compound & space group & case & functional & remark & result \\
\hline
monoclinic InScC$_{3}$N$_{6}$ & Cm & - & r²SCAN & - & volume 11.6 Å³ per atom \\
rhombohedral Al$_{3}$NiTi$_{2}$ & R-3m & lattice fixed to that of Hf$_{2}$NiAl$_{3}$ & MACE-MPA-0 (machine-learned potential) & - & shear modulus (Hill average) 59.50 GPa; Young's modulus (Hill average) 139.3 GPa; elastic constant C11 155.9 GPa; elastic constant C12 30.20 GPa; elastic constant C13 31.28 GPa; elastic constant C33 137.5 GPa \\
triclinic Fe$_{3}$As$_{2}$O$_{8}$ & P-1 & (001) in-plane biaxial strain of +2%, no out-of-plane cell relaxation & GGA-PBEsol & - & density of states within about 0.4 eV of the Fermi level 0.540 states/eV per atom; spin polarisation near the Fermi level -98.48 %; largest spin moment on one atom 3.447 μB; mean in-plane stress, positive in tension 4.062 GPa \\
orthorhombic La$_{4}$AsPTe$_{2}$ & Pmm2 & biaxially strained by -2% in the (001) plane & GGA-PBEsol & - & volume 29.4 Å³ per atom \\
tetragonal VIn$_{2}$Cl$_{5}$Br & I4mm & - & PET-OMat-S (machine-learned potential) & without LO-TO splitting & top optical phonon 304 cm⁻¹ \\
orthorhombic Ni$_{7}$PtCoFe$_{3}$ & Pmmm & biaxially strained by +1% in the (001) plane & r²SCAN & - & net moment 1.36 μB per atom \\
tetragonal SnY$_{2}$ZnN$_{4}$ & I-42m & - & r2SCANh & - & volume 15.8 Å³ per atom \\
RuIn3 & P42/mnm & +2% biaxial strain in the (110) plane & HSE06 & - & volume 22.9 Å³ per atom \\
trigonal Fe$_{3}$Mn$_{8}$Nb & P3m1 & - & r²SCAN & doubtful: it relaxed to a cell whose proportions differ from the given one's by over 8% & energy of formation 0.19 eV per atom \\
monoclinic Ge$_{6}$SnSi$_{3}$C$_{6}$ & Pm & biaxially strained by -1% in the (001) plane & r²SCAN & - & energy relative to the unstrained cell 3.471 meV/atom; mean in-plane stress, positive in tension -3.855 GPa \\
trigonal GaTiMoC & P-3m1 & - & GGA-PBEsol & - & volume 13.1 Å³ per atom \\
monoclinic PtGeNiSi$_{3}$ & Pm & lattice fixed to that of PtPdNiSi$_{3}$ & r²SCAN & - & density of states within about 0.4 eV of the Fermi level 0.289 states/eV per atom \\
Ga3Te2Se2 & C2/m & - & GGA-PBEsol & - & volume 23.3 Å³ per atom \\
tetragonal Ga$_{2}$TeS & P4/mmm & at a pressure of 1 GPa & r²SCAN & - & change in volume -1.511 % \\
Pb3Mg3S2Se4 & P-3m1 & - & SevenNet-l3i5 (machine-learned potential) & - & lowest optical phonon at the zone centre (negative if imaginary) 29.64 cm⁻¹ \\
cubic PdPtFe$_{6}$ & Fm-3m & +1.5% axial strain in the [001] direction & WC & - & volume 12.5 Å³ per atom \\